Q: What does r2SCAN+rVV10 give for orthorhombic Bi2SnS4 in #62?
A: The electron effective mass along b is 0.22 m_e, the me*[001] is 0.26 m_e and the electron m* (∥ a) is 0.42 m_e.

Q: What does r2SCAN+rVV10 give for monoclinic Ba2GeTe3 in #15?
A: The electron effective mass along a direction 11° from the reciprocal axis c* is 0.39 m_e, the electron effective mass along b is 0.61 m_e and the electron effective mass along a direction 11° from [100] is 0.86 m_e.

Task: estimate the r2SCAN+rVV10 result for monoclinic Na2InPuBr8 in #10.
Answer: electron effective mass along b 23 m_e

Task: estimate the r2SCAN+rVV10 result for rhombohedral silver hexachlororhenate(IV) in #148.
Answer: in-plane (ab) electron effective mass 2.6 m_e and me*[001] 2.8 m_e

Q: What does r2SCAN+rVV10 give for rhombohedral Li2TcBr6 in #148?
A: The in-plane (ab) electron effective mass is 5.5 m_e and the me*[001] is 5.8 m_e.

Q: What does r2SCAN+rVV10 give for monoclinic LiScI4 in #12?
A: The electron effective mass along b is 0.46 m_e and the electron effective mass at 30° from [101] is 23 m_e.

Task: estimate the r2SCAN+rVV10 result for monoclinic K2CaZn2Se4 in #12.
Answer: electron effective mass along b 0.21 m_e, electron effective mass along a direction 5° from [100] 0.28 m_e and electron effective mass along a direction 5° from the reciprocal axis c* 0.29 m_e

Task: estimate the DFT (r2SCAN) result for monoclinic Li2Hg(HF2)F4 in #12.
Answer: electron effective mass along b 5.4 m_e and electron effective mass at 21° from [101] 5.6 m_e